Calculated properties

| crystal | space group | theory | remark | result |
|---|---|---|---|---|
| Ta2BaO6 | P4/mmm | r2SCAN | - | bulk modulus K 213 GPa |
| PtCs2BrCl5 | I4mm | r2SCAN+rVV10 | - | effective mass of holes in the a–b plane 4.8 m₀; mh* along c 4.2 m₀ |
| ZnRh2Cr | Fm-3m | r2SCAN | metallic, and in good metals electrons carry most of the heat | K/μ 2.26; longitudinal sound velocity vL 5.64 km/s; speed of sound (transverse waves) 2.97 km/s; mean sound speed 3.32 km/s; ΘD 417 K; minimum lattice contribution to the thermal conductivity 1.1 W/(m·K) |
| CrCaGe2O6 | P21/c | r2SCAN+U | - | electron band mass 0.48 m₀ |